Calculated properties

O-covered Ir(111) (0.25 ML, fcc sites, 2×2), Br atom (bonded to Br) of intact adsorbed Br2, coverage 0.98 per nm² by r2SCAN+rVV10 (remark: at best metastable, as a reacted form is lower) -> bond length Br-Br 2.49 Å, height above the adsorbate-free surface's top heavy atom 2.8 Å